DFT results

Calculations on a S-site vacancy (V_S) in zinc-blende ZnS (F-43m) (q = -2) with r2SCAN (remark: such values missed their lab check, which had only other elements) yield a Zn 2p core-electron binding energy shift ΔCEBE referenced to defect-free bulk (initial-state model, mean of 4 atoms at a distance of 1.9 Å from the defect centre) of -1.20 eV, a S 2p core-electron binding energy shift ΔCEBE referenced to defect-free bulk (initial-state model, mean of 4 atoms at a distance of 3.6 Å from the defect centre) of -0.85 eV and a S 2p core-electron binding energy shift ΔCEBE referenced to defect-free bulk (initial-state model, mean of 8 atoms at a distance of 3.9 Å from the defect centre) of -0.93 eV.